Compound, Space group, Case, Functional, Result, expt.
CrZr2NbN4, No. 119, spins ferromagnetic, LDA, theoretical band gap 0.00 eV, -
YSe2, No. 136, -, PBEsol, density of states within about 0.2 eV of the Fermi level 1.129 states/eV per atom, -
Sc4Sb3Se, No. 65, +1% biaxial strain in the (001) plane, PET-OMAD-S (machine-learned potential), volume 23.5 Å³ per atom, -
TiMoS4, No. 187, +2% biaxial strain in the (0001) plane, rev-vdW-DF2, volume 18.9 Å³ per atom, -
CSi4, I41/amd, -, PBEsol, density of states within about 0.2 eV of the Fermi level 0.103 states/eV per atom; shear modulus (Hill average) 66.98 GPa; Young's modulus (Hill average) 169.3 GPa; elastic constant C11 181.8 GPa; elastic constant C12 86.12 GPa; elastic constant C13 82.54 GPa, -
rock-salt BeO, -, -, r2SCAN0, theoretical smallest direct gap 12.37 eV, BeO (P63mc): band gap 10.6 eV
NbOs3, No. 221, -, PBEsol, volume 14.7 Å³ per atom, -
LiAuAl2Se4, No. 121, -, TASK, mean electron effective mass 0.27 electron masses, -
Ag2CoAl3, No. 123, -, PBEsol+DMFT, largest lasting moment of a d shell in the paramagnet 0.353 μB; largest instantaneous moment of a d shell 1.343 μB; mass enhancement of the quasiparticles 1.504, -
ZrGeO4, I41/a, +6.75% shear strain between [100] and [001], r2SCANh, theoretical smallest direct gap 5.600 eV, -
Cd5ZnSTe5, P3m1, -, r2SCAN+SOC, volume 32.4 Å³ per atom, -
InSn2, No. 139, -, vdW-DF3-opt1, density of states within about 0.2 eV of the Fermi level 0.515 states/eV per atom; mean Fermi velocity 11.10 10⁵ m/s, -